| Crystal | Method | Remark | Result |
|---|---|---|---|
| Pt adatom on a freestanding h-BN monolayer | HSE06 | such sites, shapes and spins missed their lab check | N_↑ − N_↓ (q = -1) 1 μ_B; distance from Pt to the nearest N atom, charge state q = -1 2.16 Å; Bader charge of the Pt atom in charge state -1 -0.62 e |
| the gas-phase dissociative electron attachment e⁻ + HfCpBr → HfBr + Cp⁻ | CCSD(T)//ωB97X-D3(BJ) | not checked against measurements; a ground state's spin is unsure | thermochemical onset at 0 K 2.83 eV |